DFT results

Q: What does ωB97X-D3(BJ) give for gaseous HfCl3(OPh)⁻ (doublet, anion of: trichloro(phenoxo)hafnium)?
A: The Hirshfeld charge on the Hf atom is 0.43 e, the Hirshfeld charge on each Cl atom is -0.34 e, the Hirshfeld charge on the phenoxo ligand is -0.40 e, the Hirshfeld spin population on the Hf atom is 0.85, the Hirshfeld spin population on each Cl atom is 0.03 and the Hirshfeld spin population on the phenoxo ligand is 0.04.

Q: What does ωB97M-V//r2SCAN+rVV10 give for the reaction CH3* → CH2* + H* (decomposition of an adsorbed fragment; the group's H moves to a surface C atom that is two bonds from its site) at two neighbouring top atoms (C-CH3 and bare C) on 4H-SiC (000-1) surface with the remaining sites H-covered (surface supercell of 0.98 nm²) (remark: r2SCAN+rVV10 missed its lab check on barriers)?
A: The activation barrier is 1.50 eV and the reverse barrier is 1.71 eV.

Q: What does r2SCAN give for an In atom (neighbours O at 2.01, 2.11, 2.11, 2.14 and 2.24 Å; nearest metal Zn at 3.17 Å; 2.41 Å from the defect) at interstitial H (charge +1; as a hydroxyl; nearest metals In at 2.4 Å, Ga at 2.5 Å, Ga at 2.6 Å, Ga at 2.8 Å and Ga at 3.0 Å) in a-In–Ga–Zn–O with cation ratio In:Ga:Zn = 1:4:1 (remark: such values missed their lab check, which had only other elements; a learned potential made the glass)?
A: The quadrupole coupling C_Q of ¹¹⁵In is -128 MHz and the field-gradient asymmetry η is 0.15.

Task: estimate the PBE0-D3(BJ) result for gaseous RuO (remark: spin-orbit coupling is treated only roughly).
Answer: energy of the broken-symmetry triplet relative to the quintet 54.4 kJ/mol and energy of the broken-symmetry singlet relative to the quintet 76.8 kJ/mol

Q: What does r2SCAN give for an O atom (bonded to 1 In, 1 Ga and 1 Zn; 3.88 Å from the defect) at an O vacancy (charge +2; the missing O was bonded to 2 In, 1 Ga and 1 Zn; nearest metals In at 2.0 Å, Zn at 2.2 Å, Ga at 2.3 Å, In at 2.7 Å and Zn at 3.3 Å) in a-In–Ga–Zn–O with cation ratio In:Ga:Zn = 1:3:6 (remark: such values missed their lab check; a learned potential made the glass; includes a lasting rearrangement of the glass)?
A: The quadrupole coupling C_Q of ¹⁷O is 6.12 MHz and the field-gradient asymmetry η is 0.48.

Q: What does r2SCAN+rVV10 give for a C atom (bonded to 3 H and C; one of 3 alike) of intact adsorbed AlEt3 on β-Si3N4(0001) with 6.0 NH2 and 6.0 NH per nm² (coverage 0.67 per nm²)?
A: The shortest bond length C-H is 1.09 Å, the longest bond length C-H is 1.10 Å, the bond length C-C is 1.54 Å and the height above the adsorbate-free surface's top heavy atom is 2.8 Å.

Task: estimate the ωB97M-V/C-PCM//B3LYP-D4 result for Si–N bond cleavage by H$_3$PO$_4$ together with H$_3$O⁺ in the silicon nitride cluster model Si(NH$_2$)$_2$(OH)-NHSiH$_3$ in aqueous solution (3 extra explicit H2O, [preassociated etchant] = 1 M, associative mechanism) (remark: this method missed its lab check; the change with temperature is unreliable; probably overstates the barrier, as another protonated group would leave first; ωB97M-V's Si-N barriers are far below those from measured etch rates).
Answer: log10 of the Eyring rate per bond in s⁻¹ (80 °C, 1 mol/L of preassociated etchant) 3.2 and log10 of the Eyring rate per bond in s⁻¹ (160 °C, 1 mol/L of preassociated etchant) 4.8

Task: estimate the r2SCAN + SOC + Boltzmann transport with a constant mean free path result for the Mg-Ni-Ga compound Mg$_3$Ni$_2$Ga (space group Fd-3m, no. 227) (r2SCAN-relaxed structure) (remark: the same calculation in r2SCAN missed its lab check).
Answer: apparent carrier density from the size of the mean Hall coefficient at 295 K 6.75 ×10²² cm⁻³ and Hall mobility at 295 K per nm of mean free path 0.612 cm²/(V s)

Q: What does RPBE//rev-vdW-DF2 give for the reaction Ti(NH)F2* → TiF2* + NH* on N/Ti-terminated TiN(100) (remark: the barrier may be too low, as DFT didn't follow the whole path)?
A: The activation barrier from the adsorbed reactant is 2.67 eV.

Q: What does r2SCAN ΔSCF on HSE06 geometries give for an O atom (bonded to 2 Si at 1.63 Å with an angle of 151°; 3.5 Å from the defect's centre; 0.1 Å into the amorphous SiO2 from the interface) at a Si dangling bond (backed by three Si, a centre of the Pb family) (charge +1; 1.5 Å into the Si from the interface) in a stack of structural model 2 of SiO$_2$ on (110)-oriented Si (remark: atoms' shifts narrowly missed their lab check; one small model of the interface)?
A: The core-level O 1s binding-energy shift (relative to the same atom without the defect) is 0.32 eV.

Q: What does ωB97M-V//r2SCAN+rVV10 with a CCSD(T) cluster correction give for the reaction O-H* + AlMe2(OiPr) → O-AlMe(OiPr)* + CH4 (first ligand exchange) on amorphous SiO2 with 4.1 OH per nm² (1.45 nm² cell) (remark: not checked against measurements; one patch of a glass that a learned potential made; the reference surface relaxed to a lower form)?
A: The adsorption energy before reaction (negative if bound) is -1.74 eV, the reaction energy (from the separated reactants to the separated products) is -3.14 eV and the reaction energy (from the separated reactants to the adsorbed products, before desorption) is -2.38 eV.

Task: estimate the RPBE result for Rh on the Ni site in CaF2-type nickel disilicide (remark: not checked against measurements).
Answer: relaxation volume 4.7 Å³, slope of the formation energy with tensile biaxial strain in the (001) plane -23 meV/% and slope of the formation energy with tensile strain under uniaxial stress along [100] -7 meV/%

Task: estimate the scalar-relativistic MP2 result for an isolated pair of neutral Cl and Ar atoms (lowest electronic state found, head-on collision, by centre-of-mass energy) (remark: not checked against measurements; less sure, as one determinant describes the pair poorly).
Answer: distance of closest approach (at 3000 eV) 0.2865 Å

Task: estimate the PBEsol result for Mg at the Σ13 (431)[-111] STGB in bcc Mo (one impurity atom per 1.01 nm²) (remark: only its sign in r2SCAN was checked against measurements).
Answer: Rice-Wang change in the work of separation per solute atom (negative if embrittling) (solute at its most stable site on either fracture surface) -1.47 eV

Task: estimate the r2SCAN+rVV10 on r2SCAN geometries result for an extra Ru atom in phosphosilicate glass with one P to eight Si (mean over cells' lowest sites) (remark: not checked against measurements; the glass is a bond-switching model; inside a band).
Answer: transition level above valence band (+3/+2) -0.23 eV

Q: What does r2SCAN give for S_Si at the (011) twin boundary of MnP-type NiSi (substitutional at a Si site 2.0 Å from the GB plane, one solute per 0.66 nm²) (remark: not checked against measurements)?
A: The segregation energy from a substitutional site in bulk NiSi (negative if bound) is -0.22 eV.

Q: What does HSE06 on r2SCAN geometries give for a Ga atom (neighbours O at 1.85, 1.89, 1.97 and 2.20 Å; H at 1.71 Å; nearest metal Ga at 2.82 Å; 1.71 Å from the defect) at an O vacancy holding one H (charge +1; as H on metal; the missing O was bonded to 1 In, 1 Ga and 1 Zn; nearest metals Zn at 1.7 Å, Ga at 2.0 Å, In at 2.6 Å, Ga at 3.1 Å and Ga at 3.2 Å) in a-In–Ga–Zn–O with cation ratio In:Ga:Zn = 1:3:2 (remark: such values missed their lab check; a learned potential made the glass)?
A: The quadrupole coupling C_Q of ⁷¹Ga is 20.4 MHz and the field-gradient asymmetry η is 0.47.

Task: estimate the harmonic transition-state theory on rev-vdW-DF2 result for the reaction Al(C2H5)2F* → Al(C2H5)2* + F* on Al/Ir-terminated IrAl(110) (remark: this method missed its lab check on barriers).
Answer: log10 of the forward rate constant in s⁻¹ (200 °C) 3.2, log10 of the forward rate constant in s⁻¹ (300 °C) 5.1, log10 of the forward rate constant in s⁻¹ (400 °C) 6.5, log10 of the backward rate constant in s⁻¹ (300 °C, per site at unit coverages) 12.5 and log10 of the reaction probability per collision from the gas (300 °C) 0.0

Q: What does r2SCAN give for a Ga atom (bonded to 4 O; 3.49 Å from the defect) at interstitial H (charge -1; as H on metal; nearest metals Ga at 1.7 Å, In at 2.0 Å, Ga at 3.1 Å, Ga at 3.2 Å and Ga at 3.2 Å) in amorphous In-Ga oxide (In:Ga = 1:5) (remark: not checked against measurements; a learned potential made the glass; usually not the lowest form at this charge; includes a lasting rearrangement of the glass; without the cell's charged background, about 0.2 eV higher per unit of positive charge; with the core hole its sign may differ)?
A: The initial-state Ga 1s binding-energy shift (relative to its element's mean in the defect-free film) is 0.39 eV and the initial-state Ga 1s binding-energy shift (relative to the same atom without the defect) is 0.03 eV.

Q: What does ωB97X-D3(BJ) give for the product complex for the gas-phase ligand-exchange reaction HfF$_4$ + SiH$_2$Cl$_2$ → HfClF$_3$ + SiH$_2$ClF (spin multiplicity 1)?
A: The Si-F distance (bond that the reaction forms) is 1.64 Å and the Si-F Mayer bond order (bond that the reaction forms) is 0.88.

Task: estimate the rev-vdW-DF2 result for the dissociation of Al(N(CH$_3$)$_2$)2Cl* into Al(N(CH$_3$)$_2$)2* and Cl* on Al/Ni-terminated NiAl(110) (remark: this method puts whole depositions too far uphill).
Answer: reaction energy (each species adsorbed separately) 0.74 eV

Task: estimate the ωB97M-V//r2SCAN+rVV10 result for the etch step (*F)3(*O)2(*OH)HfF → the surface without it + HfF4(g) (HfF4 leaving; once the site has reacted with 4 HF) on pristine monoclinic HfO$_2$(001) (cell area 1.06 nm²) (remark: not checked against measurements; the surface is metastable, as it has a lower form).
Answer: reaction energy (to the separated products) 3.83 eV and desorption energy of the gaseous product 2.86 eV

Q: What does LAK on r2SCAN geometries give for an In atom (bonded to 6 O; 2.40 Å from the defect) at an O vacancy (charge +2; the missing O was bonded to 3 In and 1 Ga; nearest metals In at 2.2 Å, Ga at 2.2 Å, In at 2.4 Å, In at 2.9 Å and Zn at 3.5 Å) in amorphous InGaZnO$_4$ (remark: such values missed their lab check, which had only other elements; a learned potential made the glass)?
A: The quadrupole coupling C_Q of ¹¹⁵In is -137 MHz.

Q: What does harmonic transition-state theory on RPBE//rev-vdW-DF2 give for the dissociation of adsorbed CHCCH into adsorbed CHC and CH on Si-terminated hexagonal MoSi$_2$(10-11)?
A: The log10 of the forward rate constant in s⁻¹ (200 °C) is -7.3, the log10 of the forward rate constant in s⁻¹ (300 °C) is -3.7, the log10 of the forward rate constant in s⁻¹ (400 °C) is -1.2 and the log10 of the backward rate constant in s⁻¹ (300 °C, per site at unit coverages) is 0.2.